DFT results

Crystal & Symmetry & measured & Method & Result \\
\hline
Al$_{7}$Rh$_{6}$ & R$\bar{3}$m & - & r²SCAN & density 7.37 g/cm³; energy above competing phases 23 meV/atom; cohesive energy 5.52 eV/atom; states at Fermi level 0.22 per eV per atom \\
V$_{2}$CdSBr$_{4}$ & P$\bar{3}$m1 & - & r2SCAN+rVV10 & density 4.93 g/cm³; cohesive energy 3.69 eV/atom \\
BeH$_{2}$ & I$\bar{4}$2d & BeH2 (amorphous): density = 0.65 g/cm³ (298 K) & r²SCAN & density 0.76 g/cm³; energy above competing phases -85 meV/atom; cohesive energy 2.91 eV/atom \\
RbLiLa2S4 & R-3m & - & r2SCAN+rVV10 & density 3.90 g/cm³; energy above competing phases 39 meV/atom; cohesive energy 5.04 eV/atom \\
K$_{3}$Sb$_{4}$As$_{3}$ & P$\bar{3}$ & - & PBE & density 3.20 g/cm³; cohesive energy 2.51 eV/atom \\
LiDyS2 & P-3m1 & - & r2SCAN+rVV10 & density 4.75 g/cm³; energy above competing phases 61 meV/atom \\
3R-Nb$_{2}$CS$_{2}$ & - & - & r2SCAN+rVV10 & density 5.47 g/cm³; cohesive energy 6.50 eV/atom; states at Fermi level 0.16 per eV per atom \\
Ga$_{2}$CuHf$_{2}$Y & Cmcm & - & r²SCAN & density 9.15 g/cm³; cohesive energy 4.85 eV/atom; states at Fermi level 0.66 per eV per atom \\